An O atom (bonded to 1 In, 1 Ga and 1 Zn; 3.69 Å from the defect) at interstitial H (charge +1; as a hydroxyl; nearest metals Zn at 2.3 Å, Zn at 2.4 Å, Zn at 2.5 Å, In at 2.5 Å and In at 2.7 Å) in glassy InGaZnO4 was studied in DFT (r2SCAN) (remark: not checked against measurements; a learned potential made the glass; without the cell's charged background, about 0.2 eV higher per unit of positive charge; with the core hole its sign may differ), where its initial-state contribution to the O 1s binding energy shift from the average over O atoms in the defect-free film equals -0.37 eV and its initial-state contribution to the O 1s binding energy shift, referenced to the same atom with no defect present equals 0.06 eV.